First-principles data

formula  space group  functional  remark  E$_{form}$ [eV/atom]
Pb2SnSiP4  I-4  PBEsol  -  0.07
Ta2Nb3Pt  Cmmm  r²SCAN  -  -0.24
Rh$_{3}$Li$_{2}$NaO$_{6}$  R$\bar{3}$, No. 148  HSE06  -  -1.30
AgSbO$_{2}$  R$\bar{3}$m, No. 166  RPA@r2SCAN  -  -0.20
NaBaAgHfS4  P-421m  r²SCAN  -  -1.57
La4PTe3  R-3m  HSE06  doubtful: it includes the strain energy of another functional's geometry  -1.85
Cu$_{3}$AuPd  C2/c, No. 15  r2SCAN+SOC  doubtful: it includes the strain energy of another functional's geometry  -0.11
PdAgZnCd  F-43m  PET-OMat-S (machine-learned potential)  -  -0.23
Pd$_{2}$ZrSi$_{3}$  I4/mmm, No. 139  r²SCAN  -  -0.61
Pt4CuZn3  I4/mmm  SevenNet-l3i5 (machine-learned potential)  -  -0.51
Ir$_{2}$Ca$_{5}$BaO$_{12}$  P1, No. 1  r²SCAN  -  -2.32
Na3BiAs6Se12  P-3  PBEsol  -  -0.34